Simulation summary

Crystal & Space group & Case & Functional & Remark & Work function [eV] \\
\hline
tetragonal CuZr2 (110) & - & 6.8 Å thick & DFT-PBEsol & - & 3.91 \\
HfSnSe3Te & Cm & sheet, 2 layers & DFT (LDA) & doubtful & 5.66 \\